According to DFT (r2SCAN), the (101) surface of Ag3AsO4 (space group I-42m) has an E_surf of 0.44 J m-2.
At the DFT (r2SCAN) level, a (331)-oriented intermetallic NiGaSn surface (space group #216) (spin-restricted) shows an E_surf of 1.07 J m-2.